Simulation summary

Q: What does HSE06 give for the sodium manganese hafnium sulfide NaMnHfS<sub>3</sub> (P2<sub>1</sub>/m)?
A: The calculated energy gap is 0.00 eV.

Q: What does r2SCAN+rVV10 give for HO<sub>3</sub>Te (Pna2<sub>1</sub>)?
A: The elastic modulus c<sub>11</sub> is 76.6 GPa, the elastic modulus c<sub>12</sub> is 32.4 GPa, the elastic modulus c<sub>13</sub> is 20.7 GPa, the elastic modulus c<sub>22</sub> is 127 GPa, the elastic modulus c<sub>23</sub> is 18.7 GPa and the elastic modulus c<sub>33</sub> is 106 GPa.

Task: estimate the r2SCAN+rVV10 result for C<sub>30</sub>H<sub>30</sub>N<sub>8</sub>O<sub>6</sub> (P-1).
Answer: average net Bader charge per C atom 0.39 e, average net Bader charge per H atom 0.14 e, average net Bader charge per O atom -1.24 e and average net Bader charge per N atom -1.07 e

Q: What does r2SCAN give for Zr3Au4Sn4 (I-42m)?
A: The Zr 4d PDOS per atom integrated over occupied states is 3.0, the mean energy of the filled zirconium 4d states measured from the valence band edge is -2.41 eV, the Au 5d PDOS per atom integrated over occupied states is 9.5, the mean energy of the filled gold 5d states measured from the valence band edge is -5.52 eV, the Sn 5s PDOS per atom integrated over occupied states is 1.5 and the mean energy of the filled tin 5s states measured from the valence band edge is -7.49 eV.

Q: What does r2SCAN give for BaCaMg2 (P4/mmm)?
A: The Ba 5p PDOS per atom integrated over occupied states is 6.0 and the barium 5p band centre (filled states only, Fermi level at zero) is -14.19 eV.

Q: What does r2SCAN give for CoNiPd<sub>2</sub> intermetallic (P4/mmm)?
A: The average net Bader charge per Co atom is 0.42 e, the average net Bader charge per Ni atom is 0.23 e and the average net Bader charge per Pd atom is -0.32 e.

Task: estimate the r2SCAN result for MgPdSn intermetallic (Pnma).
Answer: ε<sub>1</sub> at 633 nm -10 and imaginary part of the dielectric constant at a wavelength of 633 nm 14

Task: estimate the r2SCAN result for Li2IrGa (F-43m).
Answer: calculated energy gap 0.00 eV

Task: estimate the r2SCAN result for henmilite B<sub>2</sub>Ca<sub>2</sub>CuH<sub>12</sub>O<sub>12</sub> (P-1).
Answer: elastic modulus c<sub>11</sub> 81.4 GPa, elastic modulus c<sub>12</sub> 24.0 GPa, elastic modulus c<sub>13</sub> 29.6 GPa, elastic modulus c<sub>22</sub> 89.4 GPa, elastic modulus c<sub>23</sub> 26.6 GPa and elastic modulus c<sub>33</sub> 87.7 GPa

Q: What does r2SCAN give for the thallium magnesium oxide Tl<sub>2</sub>MgO<sub>4</sub> (Imma)?
A: The average net Bader charge per Tl atom is 1.55 e, the average net Bader charge per Mg atom is 1.76 e and the average net Bader charge per O atom is -1.21 e.

Q: What does r2SCAN+U give for CuHg(SeO3)2 (P21/c)?
A: The ΔE<sub>hull</sub> is 0.0 meV per atom, the mass per unit volume is 5.81 g/cm^3 and the SOC-corrected formation energy is -0.832 eV/atom.

Q: What does r2SCAN give for Ca4Ag3Sn (R-3m)?
A: The Ca 3d partial density of states at the Fermi level per eV per Ca atom is 0.45, the Ag 4d partial density of states at the Fermi level per eV per Ag atom is 0.024, the Sn 5s partial density of states at the Fermi level per eV per Sn atom is 0.025 and the Sn 5p partial density of states at the Fermi level per eV per Sn atom is 0.23.

Q: What does r2SCAN+rVV10 give for the zinc tin chloride Zn<sub>2</sub>SnCl<sub>6</sub> (C2/c)?
A: The Bader volume averaged over Zn sites is 12.6 Å^3, the Bader volume averaged over Sn sites is 23.1 Å^3 and the Bader volume averaged over Cl sites is 31.5 Å^3.

Q: What does r2SCAN give for Ca<sub>2</sub>RhGa intermetallic (P2<sub>1</sub>/m)?
A: The lightness in the CIE L*a*b* color space is 77, the a* (CIELAB colour) is -3, the b* value is 0.00 and the CIELAB chroma is 3.

Task: estimate the r2SCAN result for the yttrium nickel aluminum silicide Y<sub>2</sub>NiAlSi (Imm2).
Answer: plasma frequency 3.38 eV, root mean square (RMS) electron velocity on the Fermi surface 3.88 ×10⁵ m/s, ρλ 19.2 ×10⁻¹⁶ Ω m², ω<sub>p</sub>,min 2.06 eV, largest principal plasma frequency 4.23 eV and product of resistivity and electron mean free path along the most favourable axis 14.7 ×10⁻¹⁶ Ω m²

Task: estimate the r2SCAN result for ordered Ba<sub>0.5</sub>Ca<sub>0.5</sub>Pd (R-3m).
Answer: unscreened Drude plasma energy 2.22 eV, minimum unscreened plasma energy over polarizations 2.12 eV, lowest plasmon excitation energy 8.03 eV, plasmonic FOM (−Re ε/Im ε) at 633 nm 0.20, total solar absorptance of an opaque surface 48 % and visible light transmission (VLT) through a 10 nm film 39 %